We ran BEEF-vdW on rev-vdW-DF2 geometries on an ordered monolayer of the alkyne C14H26 (Si-H* + R-C≡CH → Si-CH=CHR*, R = dodecyl) on Si(111), with one H on each top Si atom (5.21 molecules per nm², 2 per cell) (remark: this kind of calculation missed its lab check; such changes were mostly too negative) and found that its change in work function on coating (the step in the vacuum level, with no band bending) is -1.15 eV.
When an ordered monolayer of the thiol C11H24S (R-SH → RS* + ½ H2, R = undecyl) on clean ruthenium (0001) surface (coverage 3.97 molecules nm⁻², 1 per surface cell) is calculated with optB88-vdW on rev-vdW-DF2 geometries (remark: this kind of calculation missed its lab check; such changes were mostly too negative; noisy by about 0.05 eV), the change in work function on coating is -2.12 eV.
When an ordered monolayer of the carboxylic acid C19H38O2 (R-COOH → RCOO* + ½ H2, R = octadecyl) on clean copper (100) surface (coverage 3.94 molecules nm⁻², 1 per surface cell) is calculated with optB88-vdW on rev-vdW-DF2 geometries (remark: this kind of calculation missed its lab check; such changes were mostly too negative; noisy by about 0.05 eV), the change in work function on coating is -0.83 eV.
When an ordered monolayer of the thiol C2H6S (R-SH → RS* + ½ H2, R = ethyl) on clean gold (111) surface (coverage 5.49 molecules nm⁻², 2 per surface cell) is calculated with optB88-vdW on rev-vdW-DF2 geometries (remark: this kind of calculation missed its lab check; without the metal adatoms that real thiolates bind; such changes were mostly too negative; noisy by about 0.05 eV; without the herringbone reconstruction), the change in work function on coating is -1.46 eV.
We ran rev-vdW-DF2 on an ordered monolayer of the phosphonic acid C10H6F17O3P (R-PO(OH)2 → RPO3* + H2, R = 1H,1H,2H,2H-perfluorodecyl) on bare TiN(100) (3.2 molecules per nm², 2 per cell) (remark: this kind of calculation missed its lab check; such changes were mostly too negative) and found that its change in work function on coating is 2.74 eV.
When an ordered monolayer of the carboxylic acid C13H26O2 (R-COOH → RCOO* + H*, R = dodecyl, H* on a surface anion) on bare α-Al2O3(0001) (3.41 molecules per nm², 2 per cell) is calculated with rev-vdW-DF2 (remark: this kind of calculation missed its lab check; such changes were mostly too negative), the change in work function on coating (the step in the vacuum level, with no band bending) is -0.81 eV.
When an ordered monolayer of the carboxylic acid C7H6O2 (R-COOH → RCOO* + H*, R = phenyl, H* on a surface anion) on clean Cu2O(111) surface (coverage 4.84 molecules nm⁻², 3 per surface cell) is calculated with BEEF-vdW on rev-vdW-DF2 geometries (remark: this kind of calculation missed its lab check; such changes were mostly too negative; a non-stoichiometric surface may be more stable; not every molecule is bonded to the surface; protons moved, so the layer isn't quite the equation's product; includes a rearrangement of the surface), the change in work function on coating (the step in the vacuum level, with no band bending) is -1.59 eV.
When an ordered monolayer of the thiol C8H18S (R-SH → RS* + ½ H2, R = octyl) on clean tungsten (110) surface (coverage 4.04 molecules nm⁻², 2 per surface cell) is calculated with rev-vdW-DF2 (remark: this kind of calculation missed its lab check; such changes were mostly too negative), the change in work function on coating is -2.04 eV.
We ran r2SCAN+rVV10 on rev-vdW-DF2 geometries on an ordered monolayer of the phosphonic acid C12H27O3P (R-PO(OH)2 → RPO3H* + H*, R = dodecyl, H* on a surface anion) on adsorbate-free monoclinic HfO2(001) surface (coverage 3.79 molecules nm⁻², 1 per surface cell) (remark: this kind of calculation missed its lab check; such changes were mostly too negative; includes a rearrangement of the surface) and found that its change in work function on coating (the step in the vacuum level, with no band bending) is -1.56 eV.
When an ordered monolayer of the thiol C11H24OS (R-SH → RS* + H*, R = 11-hydroxyundecyl, H* on a surface anion) on clean (101) facet of anatase-phase TiO2 (coverage 2.58 molecules nm⁻², 1 per surface cell) is calculated with r2SCAN+rVV10 on rev-vdW-DF2 geometries (remark: this kind of calculation missed its lab check; such changes were mostly too negative; protons moved, so the layer isn't quite the equation's product), the change in work function on coating (the step in the vacuum level, with no band bending) is -1.67 eV.
When an ordered monolayer of the thiol C6H6S (R-SH → RS* + ½ H2, R = phenyl) on clean tantalum (110) surface (coverage 5.21 molecules nm⁻², 2 per surface cell) is calculated with BEEF-vdW on rev-vdW-DF2 geometries (remark: this kind of calculation missed its lab check; such changes were mostly too negative), the change in work function on coating is -2.12 eV.
We ran rev-vdW-DF2 on an ordered monolayer of the thiol C12H23F3S (R-SH → RS* + ½ H2, R = 12,12,12-trifluorododecyl) on clean molybdenum (110) surface (coverage 4.09 molecules nm⁻², 2 per surface cell) (remark: this kind of calculation missed its lab check; such changes were mostly too negative) and found that its change in work function on coating is -0.62 eV.
We ran optB88-vdW on rev-vdW-DF2 geometries on an ordered monolayer of the sulfonic acid C4H10O3S (R-SO3H → RSO3* + ½ H2, R = butyl) on clean cobalt (0001) surface (coverage 3.17 molecules nm⁻², 1 per surface cell) (remark: this kind of calculation missed its lab check; such changes were mostly too negative; noisy by about 0.05 eV) and found that its change in work function on coating is -2.06 eV.
We ran r2SCAN+rVV10 on rev-vdW-DF2 geometries on an ordered monolayer of the phosphonic acid C12H27O3P (R-PO(OH)2 → RPO3H* + H*, R = dodecyl, H* on a surface anion) on bare monoclinic ZrO2(-111) (4.51 molecules per nm², 2 per cell) (remark: this kind of calculation missed its lab check; such changes were mostly too negative; a proton has passed between the heads, so the equation gives their average form) and found that its change in work function on coating (the step in the vacuum level, with no band bending) is -1.00 eV.
We ran BEEF-vdW on rev-vdW-DF2 geometries on an ordered monolayer of the phosphonic acid C12H27O3P (R-PO(OH)2 → RPO3H* + H*, R = dodecyl, H* on a surface anion) on bare monoclinic WO3(001) (1.84 molecules per nm², 1 per cell) (remark: this kind of calculation missed its lab check; such changes were mostly too negative; protons moved, so the layer isn't quite the equation's product) and found that its change in work function on coating (the step in the vacuum level, with no band bending) is -1.12 eV.
We ran r2SCAN+rVV10 on rev-vdW-DF2 geometries on an ordered monolayer of the carboxylic acid C5H10O2 (R-COOH → RCOO* + ½ H2, R = butyl) on clean silver (111) surface (coverage 4.63 molecules nm⁻², 1 per surface cell) (remark: this kind of calculation missed its lab check; such changes were mostly too negative) and found that its change in work function on coating is -0.40 eV.
When an ordered monolayer of the alkyne C6H10 (Ge-H* + R-C≡CH → Ge-CH=CHR*, R = butyl) on hydrogen-terminated germanium (100) 2×1 surface with one hydrogen atom on every dimer atom (coverage 3.13 molecules nm⁻², 1 per surface cell) is calculated with r2SCAN+rVV10 on rev-vdW-DF2 geometries (remark: this kind of calculation missed its lab check; such changes were mostly too negative), the change in work function on coating (the step in the vacuum level, with no band bending) is -0.81 eV.
When an ordered monolayer of the thiol C18H38S (R-SH → RS* + ½ H2, R = octadecyl) on clean rhodium (111) surface (coverage 4.6 molecules nm⁻², 2 per surface cell) is calculated with BEEF-vdW on rev-vdW-DF2 geometries (remark: this kind of calculation missed its lab check; such changes were mostly too negative), the change in work function on coating is -1.54 eV.